We ran r2SCAN meta-GGA on TiRh4Zn2In [P4/mmm] and found that its enthalpy of formation is -0.69 eV atom⁻¹.
We ran r²SCAN+rVV10 on K2Ta3Cl9 [C2/m] and found that its K 3p electron count per atom (filled states) is 6.0, its K 3p-band center vs. VBM (occupied states) is -13.82 eV, its Ta 5d electron count per atom (filled states) is 3.5, its Ta 5d-band center vs. VBM (occupied states) is -3.20 eV, its Cl 3p electron count per atom (filled states) is 5.4 and its Cl 3p-band center vs. VBM (occupied states) is -4.52 eV.
When K2LaCeS4 [P2/m] is calculated with r²SCAN+rVV10, the electron effective mass perpendicular to the ab plane is 2.7 m0, the electron m* (∥ b) is 3.2 m0 and the effective electron mass in the a direction is 5.0 m0.
When La6Co2In [C2/m] is calculated with r2SCAN meta-GGA, the magnetic moment is 0.00 Bohr magnetons per atom.